Calculations on interstitial oxygen near the interfaces of SiO2 on the polar basal faces of 4H-SiC (0.6 Å into the amorphous SiO2 from interface 2, the C face, (000-1), of 4H-SiC against SiO2, bonded to 1 C + 2 Si at charge +2, bonded to 2 Si at charge -2) with HSE06 hybrid DFT (remark: one site in one model; a metastable level; this method missed its lab check) yield an optical transition level for charge -1 → -2 above E_V of 4H-SiC of 3.39 eV, a lattice relaxation energy following the vertical -1 → -2 transition of 0.68 eV, an optical transition level for charge -2 → -1 above E_V of 4H-SiC of 1.95 eV, a lattice relaxation energy following the vertical -2 → -1 transition of 0.75 eV and a ΔQ = (Σ m_i ΔR_i²)^½ between charge states -1 and -2 of 2.3 amu^½ Å.